Computed values

According to PET-MAD-S 1.6 (machine-learned potential), Zr2WTi2C5 [R3m] (R3m order with 25% unlike pairs) has a ΔE relative to the R-3m ordered structure (0% unlike pairs) of 4.107 meV/atom.
At the MACE-MPA-0 (machine-learned potential) level, In1 Sc1 Se1 Te2 [R3m, rhombohedral] (remark: doubtful: it includes the strain energy of another functional's geometry) shows a ΔE relative to the R-3m ordered structure (0% unlike pairs) of 11.07 meV/atom.
At the vdW-DF-C09 level, Bi2 Sb2 Se3 Te3 [R-3m, rhombohedral] (R-3m atomic arrangement with 20% mixed pairs) (remark: doubtful: it includes the strain energy of another functional's geometry) shows a ΔE relative to the R-3m ordered structure (0% unlike pairs) of 4.024 meV/atom.